First-principles data

| crystal | system | theory | remark | initial-state chemical shift of the In 1s binding energy from its mean in the defect-free film [eV] | initial-state In 1s core-level binding energy shift relative to the same atom in the defect-free structure [eV] |
|---|---|---|---|---|---|
| amorphous multicomponent oxide with In, Ga and Zn cations in a mole ratio of 2:1:1 | In atom (bonded to 5 O; 3.36 Å from the defect) at interstitial H (charge +1; as a hydroxyl; nearest metals Ga at 2.3 Å, In at 2.4 Å, Ga at 2.5 Å, Ga at 2.8 Å and In at 3.0 Å) | DFT (r2SCAN) | not checked against measurements; a learned potential made the glass; without the cell's charged background, about 0.2 eV higher per unit of positive charge; with the core hole its sign may differ | 0.10 | 0.08 |